r2SCAN gives Hf3GeO8 [P-43m] a dh of 0.0 pC/N, a largest shear component of the piezoelectric tensor dij of 9.5 pC/N and a largest squared coupling factor of the thickness-shear mode of 4.3 %.